First-principles data

Compound, Symmetry, Case, Method, Remark, Result
HfVSe3Te, Pm, spins alternating (001) planes, HSEsol, -, calculated electronic band gap 0.00 eV
monoclinic Sr₂LaWO₆, C2/m, -1% biaxial strain in the (001) plane, r2SCAN, -, cell volume per atom 14.9 Å³ per atom
orthorhombic Ga₅Al₃Bi₈, Amm2, -, r2SCAN, -, cell volume per atom 32.1 Å³ per atom
tetragonal Hf₂ReRh, P4/mmm, on the lattice of Hf2MnRh, LDA, -, D(E) averaged from about 0.2 eV below to about 0.2 eV above EF 0.288 states/eV per atom; ⟨vF⟩ 4.741 10⁵ m/s
cubic Ge₃Cl₈, F-43c, at 6 GPa, r2SCAN+D3(BJ), -, cell volume per atom 23.0 Å³ per atom
orthorhombic B₂NP, Pmma, -, TASK, -, hole effective mass mh* harmonically averaged over directions 0.719 m₀
orthorhombic MoW₃Te₈, Imm2, +2% biaxial strain in the (010) plane, LAK, doubtful, hole effective mass mh* harmonically averaged over directions 1.093 m₀
IrNiCu3Al5, P4mm, -, MACE-MPA-0 (machine-learned potential), -, heat of formation -0.44 eV/atom